orthorhombic CdBeSe₂ [Pna2₁]
functional: HSE06
calculated smallest valence-to-conduction band separation at the same k-point: 2.82 eV
bandgap calculated with spin–orbit coupling (SOC): 2.69 eV
calculated E_g^dir (with SOC): 2.69 eV

Rb3Sn4Br12 [Im-3]
functional: r²SCAN+rVV10
reflectance at 450 nm: 23 %
reflectance at 550 nm: 21 %
reflectance at 633 nm: 15 %
reflectance at 650 nm: 14 %